Simulation summary

ordered Cs0.25Rb1.75Te (space group Pm, #6) by SCAN+rVV10 -> energy of mixing from Cs2Te and Rb2Te in the Pnma structure 10.07 meV/atom